First-principles data

cubic FrCsAgAlCl₆ in F-43m; r2SCAN+rVV10+SOC; volume 26.4 Å³ per atom